Simulation summary

DFT-HSE06 predicts that NaMgH3 [Pnma] has a HSE06 Raman efficiency of the most intense line above 50 cm⁻¹ of 36.9 10⁻⁹ per cm and steradian, a sum of HSE06 scattering efficiencies of all Raman peaks above 50 cm⁻¹ excluding longitudinal optical phonons of 129.2 10⁻⁹ per cm and steradian, a strongest-peak-to-total Raman area ratio A_peak/A_total (HSE06) of 29 % and a HSE06 maximum zone-center phonon frequency without the non-analytical term correction of 1485 cm⁻¹.